Calculated properties

| Compound | Symmetry | System | Theory | Remark | Result |
|---|---|---|---|---|---|
| AlSb | F-43m, No. 216 | C_Sb at the (111) intrinsic stacking fault, q = -1 | PBEsol on rescaled r²SCAN geometries (VASP) | not checked against measurements; uncertain by about 0.005 eV from the potential step across the fault | dopant segregation energy at the site closest to the fault plane, taken from the side of the polar fault with the lower dopant energy, negative values meaning segregation is favored 0.034 eV; minimum segregation energy over sites near the planar fault, for the side of the polar fault on which the defect has the lower energy, negative if bound to the fault 0.012 eV |
| wurtzite ZnO | P63mc | P on Zn's site, charge +3 | r²SCAN + T-matrix | not checked against measurements; the defect's scattering is probably a little low; a charged defect's resonance can depend on the cell's size | f_res,min from the phonon scattering phase shifts, sharp or broad resonance 2.1 THz |
| bare W(110) | - | N atom (in C12H30MoN4; bonded to 2 C and Mo, and to W of the surface) of reacted Mo(NtBu)2(NMe2)2 (split into C10H24MoN3 (on W) and C2H6N (on W)), coverage 0.67 per nm² | PBEsol ΔSCF on r²SCAN+rVV10 geometries | not checked against measurements; other products may be lower | core-level N 1s binding-energy shift (relative to N bonded to 2 C and Mo in gaseous Mo(NtBu)2(NMe2)2, after adding the adsorbate-free surface's work function) -0.05 eV |
| wurtzite AlN | P63mc | W on Al's site, charge +1, spin 1, about C3v symmetry, nucleus: N with 3 Al at 1.91 Å and 1 W at 2.09 Å, 2.09 Å from the atom with the most spin | PBEsol on HSE06 geometries | - | isotropic ¹⁴N hfcc -2.50 MHz; ¹⁴N anisotropic hyperfine constant b (A∥ = a + 2b) -1.16 MHz; ¹⁴N nuclear quadrupole coupling constant 0.86 MHz; site spin magnetisation (Voronoi-cell integration) 0.107 electrons |
| O dangling bond (backed by one Ge) with added H near the interface of GeO2 on Ge(001) | - | 5.0 Å from interface 2 on the amorphous GeO2 side | HSE | one site in one model; a lower structure may be missing; not checked against measurements | binding energy with respect to atomic H (positive = exothermic binding), q = 0 → 0 5.40 eV; binding energy relative to an isolated H atom with the Fermi level at the Ge valence band maximum (positive = bound) 5.30 eV; binding energy referenced to a single H atom in vacuum (Fermi level midway between the Ge VBM and CBM, positive for exothermic binding) 4.97 eV; H binding energy with respect to the isolated atom, Fermi energy at the conduction-band edge of Ge (positive if binding is favourable) 4.64 eV |
| RuSi | Pm-3m, No. 221 | suspended 0.96 nm diameter [110]-oriented nanowire, periodic Ru12Si12 cell of 24 atoms, current parallel to the wire, at 300 K | PBEsol + non-self-consistent spin-orbit coupling on rescaled r²SCAN geometries | not checked against measurements | ballistic conductance 6.97 G₀; conductance per unit cross-section in the ballistic limit 0.751 ×10¹⁵ S/m²; area-normalized ballistic conductance relative to bulk 1.74; σ/σ_bulk (same constant τ) 0.921 |
| amorphous In-Zn oxide (In:Zn = 5:1) | - | O atom (neighbours In at 2.19 Å (which has 5 O), In at 2.22 Å (5 O), In at 2.23 Å (5 O), In at 2.44 Å (6 O)), defect-free, quenched sample 4, 1 eV broadening, energy scale calibrated to ZnO's measured peak | r²SCAN with a full core hole | not checked against measurements; a learned potential made the glass | O K-edge XAS cross section at the maximum of the sole peak 1.25 Mb |
| OH⁻-induced splitting of Sn(OH)-OSnOH (SnO model cluster) at its Sn–O bond under aqueous conditions | - | hydrolytic pathway, 1 M etchant, 3 added explicit waters | LC-ωPBE-D3(BJ)/SMD//B3LYP-D4 | this method missed its lab check; includes the metal's uptake of water; the metal may hold too few waters; forms with a further bridge, which can be much lower, were left out | G_rel of the reactant complex (RC) at 25 °C, with the infinitely separated reactants set to zero -97.7 kJ mol⁻¹; Gibbs free energy change from the separated reactants to the product complex at 25 °C -79.0 kJ mol⁻¹ |
| the reaction CH3OH* → CH2OH* + H* on Ru(10-15) precovered with 0.6 cymene per nm² | - | 1.69 nm² cell, cymene: p-cymene | harmonic transition-state theory on rev-vdW-DF2 | this method missed its lab check on clean surfaces' barriers; the search may have missed a lower arrangement of the layer; any barrier to entering the layer is left out | log₁₀ of the reaction probability per gas-surface collision at 300 °C, without blocking by the layer 0.0 |
| quartz (SiO2) | P3221, No. 154 | substitutional bismuth on the silicon site (BiSi), charge 0, spin 1/2, about C1 symmetry, nucleus: Si with 4 O at 1.59 to 1.63 Å, 1.62 Å from the atom with the most spin | r²SCAN on HSE06 geometries | - | site spin magnetisation (Voronoi-cell integration) 0.001 electrons |
| monolayer ZrS2 on a polar monolayer of CuInP2Se6 | - | √3×√3 on 1×1 cells, rotated by 30°, the polar layer strained to fit, the polar layer's dipole away from ZrS2, which lies on its side without the Cu | optB86b-vdW | not checked against measurements | VBM energy difference ΔE_VBM (ZrS2 minus polar layer) -0.743 eV; valence band maximum of ZrS2 relative to the vacuum level below the polar layer -6.118 eV; CBO (ZrS2 CBM minus polar-layer CBM) -0.625 eV; energy of the ZrS2 conduction band bottom minus the vacuum energy under the polar layer -5.001 eV |
| Cl-terminated Si0.5Ge0.5(100)-(2×1) surface with one Cl per dimer atom | - | etch step H(g) → H (on its neighbour Si), with the surface's Si-Si parted (the first reaction of H• near the Si-Si back bond of (*Ge)(*GeCl)(*Si)SiCl), simulation cell with a 1.22 nm² cross-section parallel to the surface | r²SCAN+rVV10 | one random arrangement of the alloy; the saddle may be that of another motion | Si-H separation at the saddle point (bond formed in the reaction) 4.21 angstrom; lower bound on the barrier's imaginary frequency along the reaction coordinate at the transition state 187 cm-1 |
| free-standing (011) slab of polar orthorhombic (Pca21) Hf0.5Zr0.5O2 with 8 cation layers | - | polar axis c, Hf and Zr in alternate planes, with 1 × (O added as a peroxide) on each face per 37 Å² cell, faces named by its polarization as cut | r²SCAN+rVV10 | not checked against measurements | bulk energy of the parent phase with respect to monoclinic P21/c bulk 38.7 meV per cation |
| Cu GB diffusion, Σ5 (001) twist boundary in fcc Al | - | - | GGA-PBEsol | the same calculation in r2SCAN missed its lab check | substitutional Cu energy relative to the most stable Cu site there 0.00 eV; relative stability of the Cu_Al–V_Al pair (energy above the most stable Cu state there) 0.39 eV; relative energy of the Cu interstitial or interstitialcy, referenced to the most stable Cu state there 0.26 eV |
| outward migration of atomic carbon at the silicon-terminated (021) surface of ZrSi2 | - | axes c < a < b, 1.6 C atoms/nm², from its most stable site 2.58 to 5.16 Å deep to that up to 2.58 Å deep | BEEF-vdW + harmonic transition-state theory on rescaled rev-vdW-DF2 geometries and vibrations | not checked against measurements | decadic logarithm of the 200 °C rate coefficient in s⁻¹ 4.7; decadic logarithm of the 300 °C rate coefficient in s⁻¹ 6.2; decadic logarithm of the 400 °C rate coefficient in s⁻¹ 7.2 |
| a 3-atom Re cluster on Ti(0001) | - | lowest form found, unreacted with the surface | RPBE | the same calculation in r2SCAN+rVV10 missed its lab check; the slab's magnetism may be an artefact | island binding energy per atom with respect to well-separated adatoms (> 0 if bound) 0.19 eV; energy required to detach a single atom from the cluster onto the bare surface as an isolated adatom 0.41 eV; formation energy per atom with respect to bulk metal 0.96 eV; E_bind per atom, free-atom reference (positive = stable) 6.09 eV |
| near-interface O vacancy in HfO2/GaAs(110) | - | 5.4 Å into the amorphous HfO2 from interface 1, the upper (110) face of GaAs against HfO2, at a site bonded to 3 hafnium atoms | HISS | one site in one model; a metastable level in HSE06; the same calculation in HSE06 missed its lab check | thermodynamic charge-state transition energy (+1/0) from the valence band top of GaAs 1.18 eV |
| transition state for gas-phase ligand exchange between NiCl2 and SiH2I2 to give NiClI and SiH2ClI | - | triplet PES | ωB97X-D3(BJ) | - | d(Ni–Cl) of the breaking bond 2.35 angstrom; Mayer bond order for the Ni-Cl bond being cleaved 0.49; d(Si–I) of the breaking bond 2.71 angstrom; Mayer bond order for the Si-I bond being cleaved 0.70; length of the forming Ni–I bond 2.59 angstrom; MBO(Ni···I) for the bond being formed 0.65 |
| polar orthorhombic (Pca21) HfO2 with Gd on 12.5% of the cation sites and compensating vacancies on 3.12% of the O sites | - | (001) film at 0% biaxial strain, one quasi-random Hf28Gd4O62 cell, uniform polarization reversal with oxygen crossing the cation planes, through Pbcm | r²SCAN | not checked against measurements | activation barrier for ferroelectric switching 188.3 meV per formula unit; energy of the switched state relative to the initial state, with the dopant sites unchanged 27.6 meV per formula unit; P_s along c (ΔP/2) 69.9 μC cm⁻² |
| the reaction Mo(CH2CHCH2)Cp(CO)2* → Mo(CH2CHCH2)Cp(CO)* + CO* on Mo(110) precovered with 9.1 NH per nm² | - | 1.75 nm² cell | harmonic transition-state theory on RPBE//rev-vdW-DF2 | the layer has a lower arrangement that the search missed; may be too fast, as any rise to the separated fragments isn't counted; the reactant is unbound in this method, so this means little | log₁₀ of the forward rate constant k_f (s⁻¹) at 200 °C 3.3; log₁₀ of the forward rate constant k_f (s⁻¹) at 300 °C 5.1; log₁₀ of the forward rate constant k_f (s⁻¹) at 400 °C 6.4 |
| hydroxylated monoclinic HfO2(-111), with 2.3 terminal OH and 2.3 bridging OH per nm² | - | surface O atom (bonded to 2 Hf, and to C of the adsorbate; 0.8 Å below the adsorbate-free surface's top heavy atom) beside intact adsorbed C2H2, coverage 0.76 per nm² | r²SCAN on r²SCAN+rVV10 geometries | a bond of the surface opens | initial-state Bader charge of O (no core hole) -1.28 e; q_Bader(O) with the core hole (hole charge included) -0.77 e |
| otherwise H-passivated (110) surface of Si | - | band of the symmetric C-H stretch of CH3 bonded to Si (one mode per cell) at the reacting site after the step SiH3CH3(g) → SiH3* + CH3* (at two bonded surface atoms (bare Si and bare Si)), cell covering 1.3 square nanometres | rev-vdW-DF2 | the product may have lower forms | ν̃_harm 2933 cm-1 |
| TiO2-terminated (001) surface of tetragonal SrTiO3, bare before adsorbing 0.8 HF per nm² | - | simulation cell with a 1.21 nm² cross-section parallel to the surface | r²SCAN+rVV10 | - | surface-modification-induced change in vacuum level relative to the electrostatic potential at the slab center 0.39 eV |
| outward diffusion of P at the Al/Sc-terminated Al3Sc(111) surface | - | 1.1 P atoms/nm², from its most stable site up to 2.15 Å deep to that on the surface | BEEF-vdW + harmonic transition-state theory on rescaled rev-vdW-DF2 geometries and vibrations | not checked against measurements; a host atom moved far off its site; metastable, as a structure with a displaced host atom lies over 1 eV lower; the saddle leads to a state with a displaced host atom | decadic logarithm of the 200 °C rate coefficient in s⁻¹ 11.9; decadic logarithm of the 300 °C rate coefficient in s⁻¹ 12.1; decadic logarithm of the 400 °C rate coefficient in s⁻¹ 12.2 |
| GaSe/CuBiP2Se6 heterostructure (monolayer on polar monolayer) | - | GaSe on the polar layer's Cu-free face, √3×√3 on 1×1 cells twisted by 30°, polar layer strained to fit with its dipole pointing away from the interface | rev-vdW-DF2 | not checked against measurements | VBM energy difference ΔE_VBM (GaSe minus polar layer) 0.142 eV; valence band maximum of GaSe relative to the vacuum level below the polar layer -5.525 eV; CBO (GaSe CBM minus polar-layer CBM) 0.720 eV; energy of the GaSe conduction band bottom minus the vacuum energy under the polar layer -3.718 eV |
| vacant Si site near the interface between a pseudomorphic Si0.5Ge0.5 layer and its Si(001) substrate | - | depth 7.5 Å in Si (interface 1), site coordinated by 4 Si | HSE | one site in one model; one charge is only metastable; this method missed its lab check | defect transition level above the valence band of Si0.5Ge0.5 for charge +1 → 0, without lattice relaxation after the transition -0.19 eV; structural relaxation energy after vertical charging, q = +1 to q = 0 0.17 eV; mass-weighted distortion ΔQ (+1/0) 5.7 amu^½ Å |
| an extra Ru atom in amorphous As2Se3 | - | charge +4, mean over cells' lowest sites | r²SCAN | a learned potential made the glass; the guest binds to a flaw of the glass in some cells | Bader charge on the Ru atom 0.36 e; net spin moment 0.0 μ_B |
| zinc blende ZnSe | F-43m, No. 216 | selenium monovacancy (VSe), spin magnetic moments of 0 and 1 μB in charge states +2 and +1, respectively | HISS + one-dimensional multiphonon theory with HSE06 coupling | one charge is never the lowest (negative U); one vibration describes it poorly; from an extrapolated curve; such values missed their lab check badly, and real capture can be far faster | hole-capture cross section of the +1 charge state at 300 K, direct multiphonon process 6.9e-22 cm² |
| ordered Mg0.25Zn0.75Se | P-43m, No. 215 | substitutional lanthanum on the magnesium site (LaMg), atomically ordered alloy | HSE | this method missed its lab check | highest thermodynamically stable charge state 1 e; lowest stable charge state 0.00 e |
| bare (111)-oriented Rh | - | band of the O-C stretch of CH3 bonded to O (one mode per cell) at the reacting site before the step OMe* → O* + CH3* (earlier: OMe is adsorbed alone), cell covering 1.0 square nanometres | rev-vdW-DF2 | such values missed their lab check in r2SCAN+rVV10 | ν̃_harm 977 cm-1 |
| In3AlAs4 | P-43m | interstitial Ar, an ordered alloy | r²SCAN+rVV10 | - | distance between Ar and its nearest neighbor In in the +2 charge state 2.81 angstrom |
| amorphous ZrO2 on amorphous Al2O3 | - | O atom (bonded to 3 Al at 1.73 to 1.82 Å; 4.3 Å from the defect's centre; 3.0 Å into the amorphous Al2O3 from the interface) at an O vacancy (charge +1; spin moment 1 μB; 0.5 Å into the amorphous Al2O3 from the interface) in a stack | HSE06 ΔSCF | atoms' shifts narrowly missed their lab check; one small model of the interface; the mean of any spin-split line; includes this model's interface dipole | ΔBE(O 1s) vs. the interior mean of defect-free amorphous ZrO2 0.57 eV |